DFT results

| Crystal | Space group | System | Functional | Volume [Å³ per atom] |
|---|---|---|---|---|
| MgZn4S4Se | R3m | under biaxial strain of +2% in the (0001) plane | PET-OMat-S (machine-learned potential) | 22 |
| Hf2RuZn | P4/mmm | - | LDA | 16 |
| TiSi | P4/mmm | - | OFR2 | 15 |
| NbRhIr2 | P4/mmm | - | GGA-PBEsol | 14 |